* a C dangling bond (backed by three Si, a C adatom over a second-layer C) with added Cl near the interface of SiO2 on the polar faces of 4H-SiC, 0.4 Å into the amorphous SiO2 from interface 1, the Si face, (0001), of 4H-SiC against SiO2: HISS (remark: one site in one model; a metastable level in HSE06; a lower structure may be missing; the passivant also bonds to other atoms; the defect moves or rebonds away from this site; a nearby site is lower; a lower state of another sort isn't counted; the same calculation in HSE06 missed its lab check) thermodynamic transition level ε(+2/+1) relative to the 4H-SiC valence band maximum 2.19 eV